r²SCAN ΔSCF run on 2H-MoS2 (P63/mmc), vacancy of Mo next to interstitial H, 2H polytype, at the measured lattice, charge -3, atom: Mo with 6 S at 2.35 to 2.41 Å, 3.2 Å from the defect (remark: such values missed their lab check, which had only other elements) finished: ΔE_B(Mo 3d) due to final-state effects (vs. the pristine host) = -0.09 eV